With r2SCAN meta-GGA, we obtain for Lu substituting for La in La2Zn3Al6 [P31m] (1 in 6) an a-axis length of 7.745 Å, a c-axis length of 4.204 Å, a ⟨d⟩ from the doped site to its 15 NNs of 3.278 Å and a relative change in volume per atom of -1.646 %.

With r2SCAN meta-GGA, we obtain for FeCoNi [P4/mmm] an a-axis length of 2.466 Å, a c-axis length of 10.90 Å, a D_calc of 8.692 g/cm^3, an average nearest-neighbour interatomic distance of 2.466 Å and a minimum atomic pair distance r_min of 2.466 Å.

With r2SCAN meta-GGA, we obtain for Ti substituting for Pt in fluorite-type PtAl2 [Fm-3m] (1 in 8) an a-axis length of 5.958 Å, a ⟨d⟩ from the doped site to its 8 NNs of 2.730 Å and a relative change in volume per atom of 2.756 %.

Calculations on Co_Mn in MnRb2F5 [P4/mmm, No. 123] (sublattice concentration 1/4) with DFT (PBEsol) yield an a-axis length of 6.058 Å, a c-axis length of 4.069 Å, a ⟨d⟩ from the doped site to its 6 NNs of 1.958 Å and a relative change in volume per atom of -0.202 %.

With r2SCAN meta-GGA, we obtain for Pd substituting for Ru in NbRuCu4 [F-43m] (25% Pd) an a-axis length of 6.727 Å, a ⟨d⟩ from the doped site to its 16 NNs of 2.832 Å and a relative change in volume per atom of 0.566 %.

With r2SCAN meta-GGA, we obtain for S_C (site 4 of 4) in NbTa3Ti4C8 [P-1, No. 2] (sublattice concentration 1/16) an a-axis length of 3.145 Å, a b of 5.445 Å, a c-axis length of 10.40 Å, a ⟨d⟩ from the doped site to its 6 NNs of 2.387 Å and a relative change in volume per atom of 2.766 %.

Calculations on Pb_P (next to 3 P) in P2Se [P21/m, No. 11] (sublattice concentration 1/16) with r2SCAN+D3(BJ) yield an a-axis length of 5.500 Å, a b of 3.387 Å, a c-axis length of 7.462 Å, a ⟨d⟩ from the doped site to its 3 NNs of 2.737 Å and a relative change in volume per atom of 4.560 %.

Calculations on In substituting for Nb in Nb4N5 [I4/m] (1 in 16) with r2SCAN meta-GGA yield an a-axis length of 6.933 Å, a c-axis length of 4.275 Å, a ⟨d⟩ from the doped site to its 6 NNs of 2.217 Å and a relative change in volume per atom of 1.434 %.

With r2SCAN meta-GGA, we obtain for P_Se in FeHf6Se2 [P31m, No. 157] (sublattice concentration 1/6) an a-axis length of 7.461 Å, a c-axis length of 3.450 Å, a ⟨d⟩ from the doped site to its 9 NNs of 2.791 Å and a relative change in volume per atom of -0.657 %.

Calculations on Cu_Ag in Ag2CaO4 [I41/a, No. 88] (sublattice concentration 1/8) with HSE06 hybrid DFT yield an a-axis length of 5.937 Å, a c-axis length of 9.919 Å, a ⟨d⟩ from the doped site to its 4 NNs of 1.833 Å and a relative change in volume per atom of -1.692 %.

Calculations on InK4Br5 [I4/m, No. 87] with HSE06 hybrid DFT yield an a-axis length of 10.56 Å, a c-axis length of 6.667 Å, a D_calc of 2.994 g/cm^3, an average nearest-neighbour interatomic distance of 3.329 Å and a mean nearest-neighbour (NN) distance of bromine for a coordination number of 6 of 3.338 Å.

Calculations on Pt_Co (12-fold site) in Co9YSi2 [I41/amd, No. 141] (sublattice concentration 1/18) with DFT (PBEsol) yield an a-axis length of 9.599 Å, a c-axis length of 6.201 Å, a ⟨d⟩ from the doped site to its 12 NNs of 2.613 Å and a relative change in volume per atom of 1.842 %.

Calculations on Te_S in MoK2O2S2 [C2/c, No. 15] (sublattice concentration 1/8) with r2SCAN meta-GGA yield an a-axis length of 11.34 Å, a b of 7.119 Å, a c-axis length of 9.905 Å, an avg. dopant–NN distance of 2.567 Å and a relative change in volume per atom of 3.357 %.

With r2SCAN+D3(BJ), we obtain for Sb_S (site 1 of 4) in Pt5S8Se2 [P-3m1, No. 164] (sublattice concentration 1/24) an a-axis length of 3.609 Å, a c-axis length of 25.16 Å, a ⟨d⟩ from the doped site to its 3 NNs of 2.594 Å and a relative change in volume per atom of -0.697 %.

Calculations on Ge3Si [Pmc21, No. 26] with r2SCAN meta-GGA yield an a-axis length of 3.950 Å, a b of 6.835 Å and a c-axis length of 6.523 Å.

With r2SCAN meta-GGA, we obtain for S_O in ScLuO2 [R-3m, No. 166] (3.12% S doping) an a-axis length of 3.477 Å, a c-axis length of 18.46 Å, a ⟨d⟩ from the doped site to its 4 NNs of 2.501 Å and a relative change in volume per atom of 1.579 %.

Calculations on Zn4Sc3La [P4/mmm, No. 123] with r2SCAN meta-GGA yield an a-axis length of 4.861 Å and a c-axis length of 6.954 Å.

With HSE06 hybrid DFT, we obtain for Br_O (5-fold site) in Al2BaO4 [P6322, No. 182] (12.5% Br doping) an a-axis length of 5.337 Å, a c-axis length of 10.70 Å and a relative change in volume per atom of 26.48 %.

Calculations on MoSi2-type AlAu2 with r2SCAN meta-GGA yield an a-axis length of 3.334 Å and a c-axis length of 8.840 Å.

With r2SCAN meta-GGA, we obtain for AlRh4 [I4/m, No. 87] an a-axis length of 5.980 Å, a c-axis length of 3.827 Å, a D_calc of 10.64 g/cm^3, an average nearest-neighbour interatomic distance of 2.654 Å and a minimum atomic pair distance r_min of 2.654 Å.

With HSE06 hybrid DFT, we obtain for Ag_Si in Zn2SiO4-II (sublattice concentration 1/8) an a-axis length of 7.053 Å, a c-axis length of 6.560 Å, a ⟨d⟩ from the doped site to its 4 NNs of 2.013 Å and a relative change in volume per atom of 2.046 %.

Calculations on Zr_Ta (site 1 of 2) in MoW5Ta4 [P4/mmm, No. 123] (sublattice concentration 1/16) with r2SCAN meta-GGA yield an a-axis length of 3.215 Å, a c-axis length of 16.10 Å, a ⟨d⟩ from the doped site to its 8 NNs of 2.825 Å and a relative change in volume per atom of 0.494 %.

With DFT (PBEsol), we obtain for a (001) film of IrBiO4 (about 7 Å thick (on the ordered crystal's own axes)) an a-axis length of 5.470 Å, a b of 7.502 Å, an average nearest-neighbour interatomic distance of 1.967 Å and a vertical height h between the lowest and highest atoms of 6.389 Å.

With r2SCAN meta-GGA, we obtain for Sb_Te (next to 2 Cd and 2 Zn) in Zn2Cd2SeTe3 [P-4m2, No. 115] (sublattice concentration 1/12) an a-axis length of 4.357 Å, a c-axis length of 12.67 Å, a ⟨d⟩ from the doped site to its 4 NNs of 2.682 Å and a relative change in volume per atom of -0.252 %.

With r2SCAN meta-GGA, we obtain for Mg_Sn in SnNi2BaSb [P4/nmm, No. 129] (10% Mg doping) an a-axis length of 4.549 Å, a c-axis length of 10.57 Å, a ⟨d⟩ from the doped site to its 4 NNs of 2.733 Å and a relative change in volume per atom of -0.062 %.

With r2SCAN meta-GGA, we obtain for Pb substituting for Ge in LaPd2GeSb [Cmme] (1 in 6) an a-axis length of 6.410 Å, a b of 6.416 Å, a c-axis length of 10.46 Å, a ⟨d⟩ from the doped site to its 4 NNs of 2.706 Å and a relative change in volume per atom of 1.930 %.

Calculations on Ga_Pt in A15 PtV3 [Pm-3n, No. 223] (sublattice concentration 1/8) with r2SCAN meta-GGA yield an a-axis length of 4.778 Å, a ⟨d⟩ from the doped site to its 12 NNs of 2.639 Å and a relative change in volume per atom of -0.323 %.

Calculations on SnCaO3 [P21/c, No. 14] with HSE06 hybrid DFT yield an a-axis length of 6.428 Å, a b of 5.512 Å and a c-axis length of 7.310 Å.

Calculations on Ru_V in V2MgO4 [I41/amd, No. 141] (sublattice concentration 1/8) with r2SCAN meta-GGA yield an a-axis length of 5.913 Å, a c-axis length of 8.468 Å, a ⟨d⟩ from the doped site to its 6 NNs of 2.088 Å and a relative change in volume per atom of 0.601 %.

With DFT (PBEsol), we obtain for Sb_Pb (site 2 of 2) in TiPbO3 [C2/c, No. 15] (sublattice concentration 1/8) an a-axis length of 11.29 Å, a b of 10.37 Å, a c-axis length of 5.980 Å, a ⟨d⟩ from the doped site to its 4 NNs of 2.100 Å and a relative change in volume per atom of -0.802 %.

With r2SCAN meta-GGA, we obtain for Al_Co in CoTa2 [I4/mcm, No. 140] (sublattice concentration 1/8) an a-axis length of 6.126 Å, a c-axis length of 4.972 Å, a ⟨d⟩ from the doped site to its 10 NNs of 2.649 Å and a relative change in volume per atom of 1.673 %.

Calculations on SnPbO3 [C2/m, No. 12] with r2SCAN meta-GGA yield an a-axis length of 14.31 Å, a b of 3.258 Å, a c-axis length of 7.639 Å, a D_calc of 7.975 g/cm^3, an average nearest-neighbour interatomic distance of 2.100 Å and a cell angle beta (conventional cell) of 119.0 deg. When SnPbO3 (phase not stated) is measured, the density is 8.1 g/cm³.